Within LDA, the point defect Se_{Ga}⁰ in orthorhombic ordered In0.75Ga0.25Te0.25Se0.75 (Pmn21) (relative to the pure elements, supercell of 32 atoms) (remark: doubtful: it includes the strain energy of another functional's geometry) is found to have a formation energy of 1.87 eV.

The point defect O_{i}⁰ in orthorhombic GeO2 (Pna21) (24-atom supercell, O-rich conditions) was studied in LDA, where its formation energy equals 1.58 eV.

Within r²SCAN, a neutral N vacancy (next to 5 Al and 1 Ti) in TiAl3N4 (I4/mmm) (40-atom cell, from the pure elements) is found to have a formation energy of 4.65 eV.

Within PET-MAD-S 1.6 (machine-learned potential), the point defect N_{i}⁰ in orthorhombic Zn13Au3 (Amm2) (32-atom supercell, Zn-rich conditions) is found to have a formation energy of 1.06 eV.

A neutral vanadium-on-Ag antisite defect in monoclinic VAgK2S4 (C2/c) (relative to the pure elements, supercell of 32 atoms) was studied in r2SCAN+SOC (remark: doubtful: it includes the strain energy of another functional's geometry), where its formation energy equals -1.58 eV.

The point defect V_{Sb}⁰ in trigonal IrSc6Sb2 (P31m) (relative to the pure elements, supercell of 27 atoms) was studied in MACE-MPA-0 (machine-learned potential), where its formation energy equals 3.33 eV.

Within optPBE-vdW, the point defect Sn_{In}⁰ (site 1 of 2) in monoclinic SnIn2YSe4 (P2/m) (relative to the pure elements, supercell of 32 atoms) (remark: doubtful: it includes the strain energy of another functional's geometry) is found to have a formation energy of -0.15 eV.

The point defect V_{Ge}⁰ in trigonal Al6CoGe2 (P31m) (relative to the pure elements, supercell of 27 atoms) was studied in HSE (remark: doubtful: it includes the strain energy of another functional's geometry), where its formation energy equals 1.50 eV.

A neutral Se-on-Ag antisite (site 2 of 2) in Rb2Ag2ZrSe2Te2 (C2) (36-atom cell, from the pure elements) was studied in r²SCAN, where its formation energy equals 1.36 eV.

Within LDA, the point defect V_{Cd}⁰ (site 5 of 5) in trigonal ZnCd5S5Te (P3m1) (relative to the pure elements, supercell of 36 atoms) (remark: doubtful: it includes the strain energy of another functional's geometry) is found to have a formation energy of 1.76 eV.

Within r2SCAN+SOC, the point defect Xe_{i}⁰ in orthorhombic IrCaSr2 (Pnma) (relative to the pure elements, supercell of 32 atoms) (remark: doubtful: it includes the strain energy of another functional's geometry) is found to have a formation energy of 3.26 eV.

A neutral Ca-on-In antisite in CaIn3 (P63/mmc) (24-atom cell, Ca-rich) was studied in r²SCAN, where its formation energy equals -0.71 eV.